First-principles data

According to HSE12, In₂Y₄O (I4/mmm, #139) has a calculated bandgap of 0.00 eV.

At the PBEsol+D3(BJ) level, Sn₂Sb₂Se₅ (Cm, #8) shows a calculated bandgap of 0.00 eV.

According to HISS+SOC, MgSc2Ti (Cmmm) has a calculated bandgap of 0.00 eV.

At the HSE06 level, CuAg₂AsSe₄ (I4̄, #82) shows a calculated bandgap of 0.67 eV.

According to rMS-RPBEl, CrHfC (P3m1, #156) has a calculated bandgap of 0.00 eV.

At the r²SCAN level, Ag₄HfY (Cmmm, #65) shows a calculated bandgap of 0.00 eV.

At the r2SCAN+D4 level, ordered GaP₀.₈Sb₀.₂ (I4̄, #82) shows a calculated bandgap of 1.61 eV.

At the HSE06 level, Zn4SeTe3 (Pmm2) shows a calculated bandgap of 1.93 eV.